Computed values

r²SCAN predicts that ScCoC2 (Amm2) has a bulk modulus of 194 GPa.
r²SCAN+rVV10 gives LaFeC (Fmmm, No. 69) a bulk modulus of 72 GPa.
r²SCAN+rVV10 gives RbTlSiS3 (C2/m, No. 12) a bulk modulus of 21 GPa.
r²SCAN gives LiInSe2 (R-3m) a bulk modulus of 45 GPa.